Computed values

* Bi3Sc5S (P63/mcm, No. 193): HSE06 elastic modulus C33 129.5 GPa, elastic modulus C44 39.13 GPa, polycrystalline Poisson's ratio ν (Hill average) 0.262